First-principles data

With r²SCAN, we obtain for Si substituting for C in SrMgC2O6 (R-3) (1 in 8) a length of lattice vector a of 4.953 Å, a c of 16.45 Å, an average distance from the dopant site to its 3 nearest neighbors of 1.560 Å and a ΔV_atom/V_atom of 1.617 %. With DFT-LDA, we obtain for a 2D sheet of ordered BiSbS0.5Te2.5 (Cm, #8) (2-layer slab) (remark: doubtful) an orientationally averaged effective hole mass (harmonic average) of 0.224 m_0. Calculations on Sb substituting for Te (site 1 of 2) in Ag2Ga2STe3 (C2) (1 in 12) with optPBE-vdW (remark: doubtful: it includes the strain energy of another functional's geometry) yield a substitutional energy of 0.99 eV. Calculations on ScTiP(100) (P4/nmm, #129) (13.0-Å-thick slab) with v2-sregTM yield a vacuum work function of 3.83 eV. Calculations on a S-for-O substitution in Sc3InO (R-3m, #166) (substitution level 1/7) with GGA-PBEsol yield a substitutional energy of 3.06 eV. Calculations on neutral S on the Sn site in WTiSn2S8 (C2/m, #12) (supercell size: 24 atoms, reference: pure elements) with GGA-PBEsol (remark: doubtful: the cell's symmetry or starting geometry may have kept it from a lower structure) yield an E_form of 1.96 eV. Calculations on YbPtGe(001) (Pnma, #62) (7.4-Å-thick slab) with TM (remark: doubtful: it includes the strain energy of another functional's geometry) yield an E_surf of 1.64 J m-2. Calculations on a neutral native O interstitial in Ag3MnP2O8 (P-1, #2) (supercell size: 42 atoms, reference: pure elements) with r²SCAN+rVV10 (remark: doubtful: it includes the strain energy of another functional's geometry) yield an E_form of 1.59 eV. Calculations on Mg2InBi(100) (Pmmn, #59) (10.6-Å-thick slab) with GGA-PBEsol yield a calculated bandgap of 0.00 eV. Calculations on S substituting for N (site 4 of 4) in Ti5VN3 (Cmmm) (1 in 12) with r²SCAN+D3(BJ) yield an electronic DOS in a window of about ±0.4 eV centered on the Fermi energy of 0.538 states/eV per atom. Calculations on a neutral In-on-Sn antisite (next to 3 Cu) in AuCuIn2Sn4 (P3m1) (32-atom cell) with SG4 yield an electronic DOS in a window of about ±0.4 eV centered on the Fermi energy of 0.454 states/eV per atom. Calculations on NaNiO2(010) (Pmmn, #59) (6.8-Å-thick slab) with r²SCAN+rVV10 yield a calculated bandgap of 0.48 eV. With r²SCAN, we obtain for a neutral Pt vacancy (next to 4 Ni and 8 Pt) in Pt4NiAu (P4/mmm, #123) (supercell size: 24 atoms, reference: pure elements) an E_form of 1.36 eV. With r²SCAN, we obtain for ordered Ta1.5Nb0.5VC3 (P3m1, #156) an electronic DOS in a window of about ±0.4 eV centered on the Fermi energy of 0.390 states/eV per atom. Calculations on a neutral H interstitial defect in Ca5CoO6 (C2/m, #12) (36-atom supercell) with DFT-LDA yield a calculated HOMO-LUMO energy gap ΔEHL of 0.000 eV. Calculations on the (100) surface of V7Ru (I4/mmm) (8.4 Å film) with vdW-DF2 (remark: doubtful: it includes the strain energy of another functional's geometry) yield an E_surf of 2.19 J m-2.